r2SCAN+SOC run on Ni3Pd3AgBi in Amm2 finished: total magnetic moment per atom = 0.2 μB per atom
DFT (LDA) run on CrB4 in Pnnm, (001) surface, 7.1 Å film finished: total magnetic moment per atom = 0.1 μB per atom
vdW-DF2 run on Y6FeSn2(10-10) surface in P-62m, thickness t = 7.0 Å finished: total magnetic moment per atom = 0.0 μB per atom
DFT-r2SCAN run on BaFe2Si2(100) surface in I4/mmm, thickness t = 8.1 Å finished: total magnetic moment per atom = 0.8 μB per atom
HISS run on Rh2NiAl(110) surface in Fm-3m, thickness t = 8.3 Å finished: total magnetic moment per atom = 0.5 μB per atom
DFT-r2SCAN run on Co2NiCu(100) surface in I-4m2, thickness t = 3.5 Å finished: total magnetic moment per atom = 1.1 μB per atom
DFT (LDA) run on MnSnSe4 in P2/m finished: total magnetic moment per atom = 0.5 μB per atom
r2SCAN+rVV10 run on CuFeSb(100) surface in P4/nmm, thickness t = 9.6 Å finished: total magnetic moment per atom = 0.9 μB per atom
DFT-r2SCAN run on MnSnSb2O8(010) surface in Cmmm, thickness t = 6.8 Å (remark: not the ground state) finished: total magnetic moment per atom = 0.4 μB per atom
DFT-r2SCAN run on KMnTe2(100) surface in I-4m2, thickness t = 4.3 Å finished: total magnetic moment per atom = 1.0 μB per atom
WC run on Ca2CoCuO4 in Cmmm finished: total magnetic moment per atom = 0.3 μB per atom
DFT-HSE06 run on Ag2CrGaF8(010) surface in Cmmm, thickness t = 3.8 Å finished: total magnetic moment per atom = 0.2 μB per atom
DFT-r2SCAN run on Ti2V2GaS8(110) surface in Imm2, thickness t = 9.7 Å finished: total magnetic moment per atom = 0.4 μB per atom
optB86b-vdW run on MnAu2Sn6 in Immm, (001) surface, 21.4 Å film finished: total magnetic moment per atom = 0.3 μB per atom
r2SCAN+D3(BJ)-ATM run on V2TiO5(001) surface in Cmcm, thickness t = 9.7 Å finished: total magnetic moment per atom = 0.5 μB per atom
DFT (LDA) run on FePt5(10-10) surface in P-62m, thickness t = 4.1 Å finished: total magnetic moment per atom = 0.9 μB per atom